Computed values

Crystal & Case & Theory & Remark & Effective correlation energy U (charge +1) [eV] & Effective correlation energy U (charge 0) [eV] & Effective correlation energy U (charge -1) [eV] \\
\hline
missing C atom near the SiO₂/4H-SiC(112̄0) interface & site coordinated to 4 Si in the 4H-SiC layer, at a distance of 2.3 Å from interface 1 & DFT-r2SCAN & one site in one model; the carrier is trapped on other atoms nearby; involves a charge that breaks a bond of the interface's own; the same calculation in HSE06 missed its lab check & 1.31 & 0.97 & 0.80 \\